Simulation summary

hybrid DFT (HSE06) predicts that the B$_{C}$–B$_{C}$ pair in 4H-silicon carbide [P6$_{3}$mc] (4H polytype, charge +1, spin 1/2, on the quasi-cubic site of C and the quasi-cubic site of C, about C1 symmetry, nucleus: C with 4 Si at 1.84 to 1.91 Å, 3.12 Å from the atom with the most spin) (remark: probably depends on the cell's size) has an isotropic ¹³C hyperfine coupling a of 4.75 MHz, an axial ¹³C hyperfine coupling b (A∥ = a + 2b) of 5.50 MHz, a net spin on the atom (in its Voronoi cell) of 0.044 electrons, a net s spin on the atom (in its PAW sphere) of 0.002 electrons and a net p spin on the atom (in its PAW sphere) of 0.028 electrons.

hybrid DFT (HSE06) gives a Vac$_{C}$ center in cubic diamond (carbon) (charge -2, spin 1, about C3v symmetry, nucleus: C with 4 C at 1.50 to 1.56 Å, 1.5 Å from the atom with the most spin, mean of 6 alike) an isotropic ¹³C hyperfine coupling a of -7.52 MHz, an axial ¹³C hyperfine coupling b (A∥ = a + 2b) of 0.96 MHz, a net spin on the atom (in its Voronoi cell) of 0.002 electrons, a net s spin on the atom (in its PAW sphere) of -0.002 electrons and a net p spin on the atom (in its PAW sphere) of -0.009 electrons.